crystal & case & functional & remark & result \\
\hline
amorphous mixed oxide of indium, gallium and zinc in the atomic proportions 4:1:1 & O atom (bonded to 3 In and 1 Zn; 3.63 Å from the defect) at interstitial H (charge -1; as a hydroxyl; nearest metals In at 2.3 Å, Zn at 2.4 Å, In at 2.5 Å, Zn at 2.5 Å and In at 2.7 Å) & DFT (r2SCAN) & not checked against measurements; a learned potential made the glass; it may ionize in a larger cell; metals trap two of the electrons, and in HSE06 such forms are almost never as stable as charge +1; without the cell's charged background, about 0.2 eV higher per unit of positive charge; with the core hole its sign may differ & O 1s XPS binding energy shift (initial-state approximation) referenced to the mean of all O sites in the defect-free film -0.54 eV; change in the atom's initial-state O 1s binding energy on introducing the defect -0.28 eV \\
a-InGaZnO4 (cooling rate 270 K/ps) & O atom (bonded to 2 In and 1 Zn; 2.89 Å from the defect) at interstitial H (charge -1; as H on metal; nearest metals In at 1.8 Å, In at 2.8 Å, Zn at 3.1 Å, Ga at 3.1 Å and Zn at 3.3 Å) & DFT (r2SCAN) & not checked against measurements; a learned potential made the glass; usually not the lowest form at this charge; without the cell's charged background, about 0.2 eV higher per unit of positive charge; with the core hole its sign may differ & O 1s XPS binding energy shift (initial-state approximation) referenced to the mean of all O sites in the defect-free film -0.66 eV; change in the atom's initial-state O 1s binding energy on introducing the defect -0.45 eV \\
amorphous mixed oxide of indium, gallium and zinc in the atomic proportions 1:3:2 & O atom (bonded to 2 Ga and 1 Zn; 3.10 Å from the defect) at an O vacancy (charge +2; the missing O was bonded to 3 Ga; nearest metals Ga at 1.9 Å, Ga at 1.9 Å, Ga at 2.4 Å, Zn at 2.7 Å and Zn at 3.1 Å) & DFT (r2SCAN) & not checked against measurements; a learned potential made the glass; without the cell's charged background, about 0.2 eV higher per unit of positive charge; with the core hole its sign may differ & O 1s XPS binding energy shift (initial-state approximation) referenced to the mean of all O sites in the defect-free film -0.39 eV; change in the atom's initial-state O 1s binding energy on introducing the defect 0.19 eV \\
amorphous mixed oxide of indium, gallium and zinc in the atomic proportions 1:2:1 & O atom (bonded to 2 Ga and 1 Zn; 2.52 Å from the defect) at interstitial H (charge -1; as H on metal; nearest metals Ga at 1.6 Å, Zn at 2.1 Å, Ga at 2.7 Å, Ga at 3.1 Å and Ga at 3.2 Å) & DFT (r2SCAN) & not checked against measurements; a learned potential made the glass; usually not the lowest form at this charge; includes a lasting rearrangement of the glass; without the cell's charged background, about 0.2 eV higher per unit of positive charge; with the core hole its sign may differ & O 1s XPS binding energy shift (initial-state approximation) referenced to the mean of all O sites in the defect-free film -0.48 eV; change in the atom's initial-state O 1s binding energy on introducing the defect -0.37 eV \\
amorphous mixed oxide of indium, gallium and zinc in the atomic proportions 2:1:2 & O atom (bonded to 2 In and 1 Zn; 3.64 Å from the defect) at an O vacancy holding two H (charge 0; as two H on metals; the missing O was bonded to 3 In and 1 Ga; nearest metals Ga at 1.9 Å, In at 2.3 Å, In at 2.6 Å, In at 2.6 Å and Ga at 3.3 Å) & DFT (r2SCAN) & not checked against measurements; a learned potential made the glass; with the core hole its sign may differ & O 1s XPS binding energy shift (initial-state approximation) referenced to the mean of all O sites in the defect-free film -0.33 eV; change in the atom's initial-state O 1s binding energy on introducing the defect 0.05 eV \\
a-In-Zn-O (cation ratio In:Zn = 1:1) & O atom (neighbours In at 2.11 Å (which has 5 O), In at 2.30 Å (6 O), In at 2.31 Å (6 O), Zn at 2.45 Å (5 O)), undefected host, quenched structure no. 2 & DFT (r2SCAN) & not checked against measurements; a learned potential made the glass & O 1s XPS binding energy shift (initial-state approximation) referenced to the mean of all O sites in the defect-free film -0.16 eV \\
amorphous mixed oxide of indium, gallium and zinc in the atomic proportions 10:1:1 & O atom (bonded to 2 In and 1 Ga; to 3 In and 1 Ga without the defect; 3.79 Å from the defect) at interstitial H (charge +1; as a hydroxyl; nearest metals In at 2.5 Å, In at 2.6 Å, In at 2.8 Å, In at 2.9 Å and In at 2.9 Å) & DFT (r2SCAN) & not checked against measurements; a learned potential made the glass; the structure isn't a minimum in HSE06; includes a lasting rearrangement of the glass; without the cell's charged background, about 0.2 eV higher per unit of positive charge; with the core hole its sign may differ & O 1s XPS binding energy shift (initial-state approximation) referenced to the mean of all O sites in the defect-free film 0.38 eV; change in the atom's initial-state O 1s binding energy on introducing the defect 0.07 eV \\
a-In-Ga-O (cation ratio In:Ga = 1:5) & O atom (bonded to 1 In and 2 Ga; 3.47 Å from the defect) at an O vacancy holding one H (charge +1; as H on metal; the missing O was bonded to 3 Ga; nearest metals Ga at 2.0 Å, Ga at 2.2 Å, Ga at 2.7 Å, Ga at 3.0 Å and Ga at 3.3 Å) & DFT (r2SCAN) & not checked against measurements; a learned potential made the glass; includes a lasting rearrangement of the glass; without the cell's charged background, about 0.2 eV higher per unit of positive charge; with the core hole its sign may differ & O 1s XPS binding energy shift (initial-state approximation) referenced to the mean of all O sites in the defect-free film -0.02 eV; change in the atom's initial-state O 1s binding energy on introducing the defect 0.00 eV \\
a-In-Zn-O (cation ratio In:Zn = 1:3) & O atom (bonded to 1 In and 3 Zn; 2.71 Å from the defect) at an O vacancy holding one H (charge -1; as H on metal; the missing O was bonded to 1 In and 3 Zn; nearest metals Zn at 1.5 Å, Zn at 1.8 Å, In at 2.0 Å, Zn at 2.5 Å and Zn at 3.1 Å) & DFT (r2SCAN) & not checked against measurements; a learned potential made the glass; it may ionize in a larger cell; metals trap two of the electrons, and in HSE06 such forms are almost never as stable as charge +1; without the cell's charged background, about 0.2 eV higher per unit of positive charge; with the core hole its sign may differ & O 1s XPS binding energy shift (initial-state approximation) referenced to the mean of all O sites in the defect-free film 0.08 eV; change in the atom's initial-state O 1s binding energy on introducing the defect 0.14 eV \\
amorphous Ga-Zn oxide (Ga:Zn = 1:2) & O atom (bonded to 1 Ga and 2 Zn; 2.86 Å from the defect) at an O vacancy holding one H (charge +1; as H on metal; the missing O was bonded to 4 Zn; nearest metals Zn at 1.8 Å, Zn at 2.0 Å, Zn at 2.5 Å, Zn at 3.0 Å and Ga at 3.0 Å) & DFT (r2SCAN) & not checked against measurements; a learned potential made the glass; without the cell's charged background, about 0.2 eV higher per unit of positive charge; with the core hole its sign may differ & O 1s XPS binding energy shift (initial-state approximation) referenced to the mean of all O sites in the defect-free film -0.36 eV; change in the atom's initial-state O 1s binding energy on introducing the defect 0.06 eV \\
amorphous mixed oxide of indium, gallium and zinc in the atomic proportions 4:2:3 & O atom (bonded to 4 In; 3.74 Å from the defect) at an O vacancy holding one H (charge -1; as H on metal; the missing O was bonded to 1 In, 1 Ga and 2 Zn; nearest metals In at 1.4 Å, In at 2.1 Å, In at 2.1 Å, Zn at 3.0 Å and Ga at 3.4 Å) & DFT (r2SCAN) & not checked against measurements; a learned potential made the glass; metals trap two of the electrons, and in HSE06 such forms are almost never as stable as charge +1; without the cell's charged background, about 0.2 eV higher per unit of positive charge; with the core hole its sign may differ & O 1s XPS binding energy shift (initial-state approximation) referenced to the mean of all O sites in the defect-free film 0.48 eV; change in the atom's initial-state O 1s binding energy on introducing the defect -0.12 eV \\
amorphous mixed oxide of indium, gallium and zinc in the atomic proportions 1:1:4 & O atom (bonded to 1 In, 1 Ga and 2 Zn; 3.45 Å from the defect) at interstitial H (charge -1; as H on metal; nearest metals Ga at 1.5 Å, Ga at 2.3 Å, Zn at 2.5 Å, Zn at 3.0 Å and Ga at 3.1 Å) & DFT (r2SCAN) & not checked against measurements; a learned potential made the glass; usually not the lowest form at this charge; without the cell's charged background, about 0.2 eV higher per unit of positive charge; with the core hole its sign may differ & O 1s XPS binding energy shift (initial-state approximation) referenced to the mean of all O sites in the defect-free film -0.16 eV; change in the atom's initial-state O 1s binding energy on introducing the defect -0.19 eV \\
amorphous mixed oxide of indium, gallium and zinc in the atomic proportions 2:3:1 & O atom (bonded to 2 In and 2 Ga; 3.50 Å from the defect) at an O vacancy holding one H (charge +1; as H on metal; the missing O was bonded to 1 In and 2 Ga; nearest metals Ga at 1.8 Å, In at 2.2 Å, Ga at 2.9 Å, Ga at 3.4 Å and Ga at 3.6 Å) & DFT (r2SCAN) & not checked against measurements; a learned potential made the glass; includes a lasting rearrangement of the glass; without the cell's charged background, about 0.2 eV higher per unit of positive charge; with the core hole its sign may differ & O 1s XPS binding energy shift (initial-state approximation) referenced to the mean of all O sites in the defect-free film 0.47 eV; change in the atom's initial-state O 1s binding energy on introducing the defect -0.17 eV \\
a-In-Ga-O (cation ratio In:Ga = 1:1) & O atom (neighbours Ga at 1.88 Å (which has 4 O), In at 2.06 Å (5 O), Ga at 2.17 Å (4 O); 2.84 Å from the defect) at an O vacancy holding one H (charge +1; as H on metal; the missing O was bonded to 1 In and 2 Ga; nearest metals Ga at 1.8 Å, Ga at 2.2 Å, In at 2.5 Å, Ga at 2.8 Å and In at 3.6 Å) & DFT (r2SCAN) & not checked against measurements; a learned potential made the glass; without the cell's charged background, about 0.2 eV higher per unit of positive charge; with the core hole its sign may differ & O 1s XPS binding energy shift (initial-state approximation) referenced to the mean of all O sites in the defect-free film -0.14 eV; change in the atom's initial-state O 1s binding energy on introducing the defect -0.32 eV \\
amorphous mixed oxide of indium, gallium and zinc in the atomic proportions 2:2:1 & O atom (bonded to 3 In and 1 Zn; 3.77 Å from the defect) at interstitial H (charge -1; as H on metal; nearest metals Ga at 1.8 Å, Zn at 1.9 Å, In at 2.0 Å, Ga at 3.3 Å and Zn at 3.7 Å) & DFT (r2SCAN) & not checked against measurements; a learned potential made the glass; usually not the lowest form at this charge; without the cell's charged background, about 0.2 eV higher per unit of positive charge; with the core hole its sign may differ & O 1s XPS binding energy shift (initial-state approximation) referenced to the mean of all O sites in the defect-free film 0.26 eV; change in the atom's initial-state O 1s binding energy on introducing the defect -0.07 eV \\
a-Ga-Zn-O (cation ratio Ga:Zn = 1:5) & O atom (bonded to 4 Zn; 3.20 Å from the defect) at interstitial H (charge -1; as H on metal; nearest metals Zn at 1.6 Å, Zn at 1.7 Å, Zn at 2.2 Å, Zn at 2.8 Å and Zn at 3.2 Å) & DFT (r2SCAN) & not checked against measurements; a learned potential made the glass; usually not the lowest form at this charge; includes a lasting rearrangement of the glass; without the cell's charged background, about 0.2 eV higher per unit of positive charge; with the core hole its sign may differ & O 1s XPS binding energy shift (initial-state approximation) referenced to the mean of all O sites in the defect-free film -0.19 eV; change in the atom's initial-state O 1s binding energy on introducing the defect 0.17 eV \\
amorphous In-Ga oxide (In:Ga = 3:1) & O atom (bonded to 3 In; 2.73 Å from the defect) at an O vacancy holding two H (charge 0; as two H on metals; the missing O was bonded to 3 In; nearest metals In at 1.9 Å, In at 2.1 Å, In at 2.1 Å, In at 3.7 Å and In at 3.7 Å) & DFT (r2SCAN) & not checked against measurements; a learned potential made the glass; with the core hole its sign may differ & O 1s XPS binding energy shift (initial-state approximation) referenced to the mean of all O sites in the defect-free film -0.33 eV; change in the atom's initial-state O 1s binding energy on introducing the defect -0.27 eV \\
amorphous mixed oxide of indium, gallium and zinc in the atomic proportions 2:1:1 & O atom (bonded to 1 In and 2 Ga; 2.85 Å from the defect) at interstitial H (charge -1; as H on metal; nearest metals In at 1.8 Å, Ga at 2.4 Å, In at 2.6 Å, In at 3.2 Å and Zn at 3.4 Å) & DFT (r2SCAN) & not checked against measurements; a learned potential made the glass; usually not the lowest form at this charge; includes a lasting rearrangement of the glass; without the cell's charged background, about 0.2 eV higher per unit of positive charge; with the core hole its sign may differ & O 1s XPS binding energy shift (initial-state approximation) referenced to the mean of all O sites in the defect-free film 0.26 eV; change in the atom's initial-state O 1s binding energy on introducing the defect 0.07 eV \\
amorphous In-Ga-Zn oxide (In:Ga:Zn = 5:1:3) & O atom (bonded to 2 In and 2 Zn; 3.12 Å from the defect) at an O vacancy holding one H (charge +1; as H on metal; the missing O was bonded to 1 Ga and 2 Zn; nearest metals Ga at 1.8 Å, Zn at 2.0 Å, Zn at 2.3 Å, Zn at 2.9 Å and Zn at 3.2 Å) & DFT (r2SCAN) & not checked against measurements; a learned potential made the glass; without the cell's charged background, about 0.2 eV higher per unit of positive charge; with the core hole its sign may differ & O 1s XPS binding energy shift (initial-state approximation) referenced to the mean of all O sites in the defect-free film 0.40 eV; change in the atom's initial-state O 1s binding energy on introducing the defect 0.06 eV \\
amorphous mixed oxide of indium, gallium and zinc in the atomic proportions 3:1:1 & O atom (bonded to 2 In, 1 Ga and 1 Zn; 3.97 Å from the defect) at an O vacancy (charge 0; the missing O was bonded to 1 In and 2 Ga; nearest metals Ga at 1.6 Å, In at 1.7 Å, Ga at 2.4 Å, Zn at 2.6 Å and In at 3.4 Å) & DFT (r2SCAN) & not checked against measurements; a learned potential made the glass; with the core hole its sign may differ & O 1s XPS binding energy shift (initial-state approximation) referenced to the mean of all O sites in the defect-free film 0.71 eV; change in the atom's initial-state O 1s binding energy on introducing the defect -0.11 eV \\
amorphous mixed oxide of indium, gallium and zinc in the atomic proportions 1:4:1 & O atom (bonded to 1 In and 2 Ga; 3.87 Å from the defect) at interstitial H (charge +1; as a hydroxyl; nearest metals Ga at 2.5 Å, Ga at 2.5 Å, Ga at 2.7 Å, Ga at 2.7 Å and Ga at 2.8 Å) & DFT (r2SCAN) & not checked against measurements; a learned potential made the glass; without the cell's charged background, about 0.2 eV higher per unit of positive charge; with the core hole its sign may differ & O 1s XPS binding energy shift (initial-state approximation) referenced to the mean of all O sites in the defect-free film 0.33 eV; change in the atom's initial-state O 1s binding energy on introducing the defect 0.14 eV \\
amorphous mixed oxide of indium, gallium and zinc in the atomic proportions 3:1:2 & O atom (bonded to 2 In, 1 Ga and 1 Zn; 3.55 Å from the defect) at interstitial H (charge -1; as a hydroxyl; nearest metals Zn at 2.3 Å, Zn at 2.5 Å, In at 2.8 Å, In at 2.8 Å and Zn at 2.9 Å) & DFT (r2SCAN) & not checked against measurements; a learned potential made the glass; it may ionize in a larger cell; metals trap two of the electrons, and in HSE06 such forms are almost never as stable as charge +1; without the cell's charged background, about 0.2 eV higher per unit of positive charge; with the core hole its sign may differ & O 1s XPS binding energy shift (initial-state approximation) referenced to the mean of all O sites in the defect-free film 1.11 eV; change in the atom's initial-state O 1s binding energy on introducing the defect 0.09 eV \\
a-Ga-Zn-O (cation ratio Ga:Zn = 5:1) & O atom (bonded to 3 Ga; 3.23 Å from the defect) at interstitial H (charge -1; as H on metal; nearest metals Ga at 1.6 Å, Ga at 2.1 Å, Ga at 3.0 Å, Ga at 3.1 Å and Zn at 3.3 Å) & DFT (r2SCAN) & not checked against measurements; a learned potential made the glass; usually not the lowest form at this charge; includes a lasting rearrangement of the glass; without the cell's charged background, about 0.2 eV higher per unit of positive charge; with the core hole its sign may differ & O 1s XPS binding energy shift (initial-state approximation) referenced to the mean of all O sites in the defect-free film -0.05 eV; change in the atom's initial-state O 1s binding energy on introducing the defect 0.22 eV \\
a-In-Zn-O (cation ratio In:Zn = 2:1) & O atom (bonded to 3 In and 1 Zn; 3.99 Å from the defect) at interstitial H (charge -1; as H on metal; nearest metals In at 1.8 Å, In at 1.9 Å, Zn at 2.9 Å, In at 3.0 Å and Zn at 3.4 Å) & DFT (r2SCAN) & not checked against measurements; a learned potential made the glass; usually not the lowest form at this charge; without the cell's charged background, about 0.2 eV higher per unit of positive charge; with the core hole its sign may differ & O 1s XPS binding energy shift (initial-state approximation) referenced to the mean of all O sites in the defect-free film 0.28 eV; change in the atom's initial-state O 1s binding energy on introducing the defect -0.02 eV \\